PBEsol run on Zr2Pt2AlBi (I-42d) (remark: doubtful) finished: harmonic mean of the directional hole effective masses = 1.306 m0
HSE06+D3 run on orthorhombic GaAlSe3 (Cmc21, no. 36), free-standing 2D crystal, 3 ML finished: calculated bandgap energy = 2.75 eV
HSE06 run on tetragonal Hf5NbFe4 (110) (P4/mmm, no. 123), 4.4 Å thick (remark: doubtful: it includes the strain energy of another functional's geometry) finished: surface formation energy = 2.48 J/m2
r2SCAN+rVV10 run on monoclinic Mo3Se3STe2 (Cm, no. 8) finished: ρ_calc = 6.850 g/cm^3, mean nearest-neighbor separation = 2.530 Å, unit-cell parameter a = 13.57 Å, lattice parameter b = 3.363 Å, c-axis length = 10.20 Å, angle between the a and c axes of the conventional cell = 122.3 degrees